Simulation summary

PBEsol + transition-state theory with r2SCAN vibrations gives Rh–Si vacancy pair in rhodium silicide RhSi (#62) (remark: the same calculation in r2SCAN missed its lab check on diffusion in compounds; a lower path may exist) a log10(D_defect,c / cm² s⁻¹) at 300 °C of -18.3.

rev-vdW-DF2 gives In in place of one Si atom 4.5 Å below the Si-terminated CoSi2(111) surface a z(In) − z(top atoms of clean surface) of -4.46 Å, a displacement Δr of In from its nominal lattice site of 0.08 Å, a shortest In–Co distance of 2.47 Å, a shortest In–Si distance of 2.75 Å, a net Bader charge of In of 0.48 e and a maximal displacement magnitude among host atoms of 0.26 Å.

transition-state theory on optB88-vdW//r2SCAN+rVV10 gives acetone adsorbed on bare Mo(110) (1.12 nm² cell, gas at 10 Pa) (remark: not checked against measurements; the adsorbed molecule has a nearly broken bond) a log10 of the equilibrium fractional coverage by the intact molecule at 250 °C, ignoring reactions of 0.0.

HSE06 on r2SCAN geometries predicts that a Ga atom (neighbours O at 1.85, 1.87 and 1.87 Å; H at 1.61 Å; nearest metal Ga at 2.79 Å; 1.61 Å from the defect) at an O vacancy holding one H (charge 0; as H on metal; the missing O was bonded to 2 Ga and 1 Zn; nearest metals Ga at 1.6 Å, Ga at 1.8 Å, Zn at 2.2 Å, Ga at 2.9 Å and Ga at 3.1 Å) in amorphous Ga-Zn-O with Ga:Zn = 5:1 (remark: not checked against measurements; a learned potential made the glass; it may ionize in a larger cell; this method's Ga and In couplings were 30 to 70% too small in two measured radicals; the isotropic part lacks core polarization; this form is never the stable one in HSE06) has an isotropic hyperfine parameter for ⁶⁹Ga of -175 MHz, a ⁶⁹Ga principal hyperfine coupling (smallest in magnitude) of -146 MHz, an intermediate-magnitude ⁶⁹Ga A-tensor principal component of -187 MHz and a largest-magnitude principal value of the ⁶⁹Ga hyperfine tensor of -192 MHz.

TASK on r2SCAN geometries gives SiGe:In (F-43m, N_In = 2.2×10²⁰ cm⁻³, 0.926% of Si sites) (non-SOC calculation, ordered alloy host at its undoped r2SCAN lattice constants, periodic neutral impurity array) (remark: not checked against measurements) a number of valence-band holes per acceptor of 1.

PBEsol gives P42/nmc tetragonal HfO₂ containing 12.5% lutetium and 12.5% niobium on the metal sites (zero stress, one Hf₂₄Lu₄Nb₄O₆₄ special quasirandom structure (SQS)) (remark: the same calculation in r2SCAN+rVV10 missed its lab check) an energy difference from the polar Pca2_1 phase, E − E(Pca2_1) of 26.5 meV per formula unit.

r2SCAN+rVV10 gives O2 adsorbed on bare θ-TaN(0001), ending in Ta (coverage 1.12 per nm², reacted: split into 2 × O (on Ta), 1 O-O bond opened) (remark: the surface is metastable, as it has a lower form) a net Bader charge on the adsorbate's original atoms of -2.46 e, a work function shift upon adsorption of -0.05 eV and a magnitude of the net Hirshfeld spin moment on the adsorbate of 0.00 Bohr magnetons.

ωB97X-D3(BJ) predicts that gaseous Nb(SH)⁻ (quartet, anion of: (sulfanyl)niobium) (remark: a ground state's spin is unsure) has a harmonic normal-mode frequency no. 1 of 3 counted from the lowest of 322 cm^-1, a harmonic normal-mode frequency no. 2 of 3 counted from the lowest of 498 cm^-1 and a harmonic normal-mode frequency no. 3 of 3 counted from the lowest of 2662 cm^-1.